Simulation summary

Li₂NaInI₄ in P2/m by r2SCAN meta-GGA => harmonic mean of the directional hole effective masses 0.794 m_e
Ca6Pb2NF in Fm-3m by mBJ => harmonic mean of the directional hole effective masses 0.112 m_e
Bi₂SbAsSe₂Te₄ in Pm by rVV10 (remark: doubtful: the gap is so narrow that the bands may be inverted) => harmonic mean of the directional hole effective masses 0.202 m_e
yttrium lithium fluoride in P4/mmm by DFT-LDA => harmonic mean of the directional hole effective masses 2.248 m_e
Ga₂AlPSb₂ in Imm2 by r2SCAN meta-GGA => harmonic mean of the directional hole effective masses 0.140 m_e
AgGaSTe in I212121 by optB88-vdW (remark: doubtful) => harmonic mean of the directional hole effective masses 0.583 m_e
Ba₂AgAs in R3̄m by TASK (remark: doubtful) => harmonic mean of the directional hole effective masses 1.918 m_e
Sr₂SiF₈ in C2/m by r2SCAN meta-GGA (remark: doubtful) => harmonic mean of the directional hole effective masses 2.743 m_e
CdZn₃S₂Se₂ in P3m1 by DFT (PBEsol) => harmonic mean of the directional hole effective masses 0.288 m_e, isotropic shear modulus μ (Hill approximation) 25.81 GPa, Young's modulus (Voigt–Reuss–Hill average) 68.53 GPa, c11 101.5 GPa, c12 50.77 GPa
Hf₄TiS₆Se₄ in P3m1 by r2SCAN+D3(BJ)-ATM => harmonic mean of the directional hole effective masses 0.225 m_e
BeZn₃S₃Te in P3m1 by r2SCAN+rVV10 => harmonic mean of the directional hole effective masses 0.315 m_e
Tl2SrPb2Se4 in C2/m by TASK => harmonic mean of the directional hole effective masses 1.352 m_e
InAl3PSb3 in R3m by OFR2 => harmonic mean of the directional hole effective masses 0.206 m_e
Mg2HgZn2Se5 in I-4m2 by DFT (PBEsol) => harmonic mean of the directional hole effective masses 0.297 m_e, isotropic shear modulus μ (Hill approximation) 18.89 GPa, Young's modulus (Voigt–Reuss–Hill average) 50.81 GPa, c11 86.05 GPa, c12 29.86 GPa
Ba2MgO3 in Immm by mBJ (remark: doubtful) => harmonic mean of the directional hole effective masses 1.652 m_e
FrAgCu₂TeSe in Cm, m/n superlattice, m = 1, n = 1 by DFT (PBEsol) => harmonic mean of the directional hole effective masses 0.497 m_e, isotropic shear modulus μ (Hill approximation) 7.84 GPa, Young's modulus (Voigt–Reuss–Hill average) 20.29 GPa, ω_max(Γ) of the simulation cell 311.4 cm^-1, Poisson's ratio (Voigt–Reuss–Hill average) 0.294, longitudinal acoustic velocity (polycrystalline average) 2.195 km s⁻¹